DFT results

| formula | method | remark | defect segregation energy, E_seg, from the WSi2 bulk to the boundary (negative for attraction) [eV] |
|---|---|---|---|
| diffusion of the interstitial H along the (211) twin boundary in C11b WSi2 | r2SCAN | not checked against measurements | -0.81 |